PET-OMat-S (machine-learned potential) run on In2GeSTe2 (P3m1) finished: enthalpy of formation = -0.25 eV/atom
DFT-r2SCAN run on In3Nb2HfTi6 (Cmmm), (001) plane strained biaxially by -2.4% finished: volume = 18.4 Å³/atom
DFT-PBEsol run on Zn2CuPd (P4/mmm) finished: N(E) within ~0.2 eV of EF = 0.319 states/eV per atom, avg. Fermi velocity vF = 8.649 10⁵ m/s, Voigt–Reuss–Hill shear modulus = 31.94 GPa, Young's modulus (Voigt–Reuss–Hill average) = 89.46 GPa, c11 = 152.9 GPa, c12 = 149.1 GPa
DFT-PBEsol run on GaIrCaBa (R3m) (remark: doubtful) finished: avg. Fermi velocity vF = 2.291 10⁵ m/s